DFT results

Q: What does DD-r2SCANH with spin-orbit coupling give for vacancy-ordered double perovskite Br6Cs2Pd?
A: The excess of the least direct gap over the band gap by DD-r2SCANH is 0.10 eV.

Task: estimate the DD-r2SCANH with spin-orbit coupling result for Cl4Ta in C2/m, #12.
Answer: excess of the least direct gap over the band gap by DD-r2SCANH 0.03 eV

Task: estimate the DD-r2SCANH with spin-orbit coupling result for ZnBeSiO4 in I212121.
Answer: excess of the least direct gap over the band gap by DD-r2SCANH 0.02 eV

Task: estimate the DD-r2SCANH with spin-orbit coupling result for Ag2S4W in I-42m, #121.
Answer: excess of the least direct gap over the band gap by DD-r2SCANH 0.35 eV

Task: estimate the DD-r2SCANH with spin-orbit coupling result for KLiMgTe2 in I-4m2, #119.
Answer: excess of the least direct gap over the band gap by DD-r2SCANH 0.08 eV

Q: What does DD-r2SCANH give for KSiBO4 in P63?
A: The excess of the least direct gap over the band gap by DD-r2SCANH is 0.09 eV.

Q: What does DD-r2SCANH with spin-orbit coupling give for ordered CsHg0.5Zn0.5F3 in P-6m2, #187?
A: The excess of the least direct gap over the band gap by DD-r2SCANH is 0.00 eV.

Q: What does DD-r2SCANH with spin-orbit coupling give for Th(SO4)2 in I4/m?
A: The excess of the least direct gap over the band gap by DD-r2SCANH is 0.02 eV.

Q: What does DD-r2SCANH with spin-orbit coupling give for Li2AuF5 in P-1?
A: The excess of the least direct gap over the band gap by DD-r2SCANH is 0.03 eV.

Q: What does DD-r2SCANH give for alpha-MgO4S?
A: The excess of the least direct gap over the band gap by DD-r2SCANH is 0.09 eV.

Q: What does DD-r2SCANH with spin-orbit coupling give for rhombohedral MoS2?
A: The excess of the least direct gap over the band gap by DD-r2SCANH is 0.67 eV.

Task: estimate the DD-r2SCANH with spin-orbit coupling result for BrNbS in Imm2, #44.
Answer: excess of the least direct gap over the band gap by DD-r2SCANH 0.00 eV